DFT results

| crystal | symmetry | system | functional | remark | result |
|---|---|---|---|---|---|
| MgCu2SiS2Se2 | C2 | - | PET-OMAD-S (machine-learned potential) | - | volume 19.8 Å3/atom |
| MoPt3 | I4/mmm | - | PBEsol | - | formation enthalpy -0.30 eV per atom |
| Rb3NaAuICl2 | Pm | sheared by +0.75% between the [100] and [010] axes | HSE06 | - | calculated lowest direct band-gap energy E_dir 3.842 eV |
| SrHfO3 | Cmcm | -1% biaxial strain in the (001) plane | PBEsol | - | volume 13.3 Å3/atom |
| Zr2C | P-3m1 | cell parameters taken from Ta2C | r2SCAN-L | - | N(E) within ~0.2 eV of E_F 0.694 states/eV per atom; avg. Fermi velocity v_F 3.259 10⁵ m/s |
| half-Heusler TiCoSb | F-43m | -3% uniaxial strain along [110], other dimensions held | HSE06 | - | calculated lowest direct band-gap energy E_dir 2.387 eV |
| Au2CdSnS3Se | Cm | - | WC | doubtful: the gap is so narrow that the bands may be inverted | harmonic mean of the directional hole effective masses 0.452 m0 |
| ordered Mg0.875Hg0.125O | Pmmm | - | PBEsol+D3 | doubtful: it includes the strain energy of another functional's geometry | formation enthalpy -2.45 eV per atom |
| Cs2Ag2HfSe4 | C222 | - | HSE06 | - | calculated E_g 2.66 eV |
| V2GeN | P63/mmc | on the lattice of Ti2GeN | PET-OMat-S (machine-learned potential) | - | frequency of the lowest Γ-point optical mode (negative values denote imaginary frequencies) 57.45 cm^-1 |
| PtCoO2 | R-3m | - | vdW-DF2 | - | frequency of the lowest Γ-point optical mode (negative values denote imaginary frequencies) 148.5 cm^-1 |
| CuInSb | P4/nmm | - | AM05 | - | formation enthalpy 0.05 eV per atom |
| ZrCo2P2 | P-3m1 | +2% uniaxial strain parallel to [11-20] | r²SCAN | - | volume 14.0 Å3/atom |
| NaBrF2 | P63/mmc | -1.5% uniaxial strain parallel to [0001] | PBEsol | - | calculated E_g 1.64 eV |
| V4S3O3 | C2 | - | PET-OMat-S (machine-learned potential) | without LO-TO splitting | highest-frequency Γ mode without LO–TO splitting 591 cm^-1 |
| RbGeP | R3m | - | PET-OMAD-S (machine-learned potential) | without LO-TO splitting | highest-frequency Γ mode without LO–TO splitting 336 cm^-1 |